Simulation summary

| formula | space group | theory | formation energy [eV per atom] |
|---|---|---|---|
| Ti-Ag-Ga compound TiAgGa2 | I-4m2, #119 | DFT-PBE | -0.16 |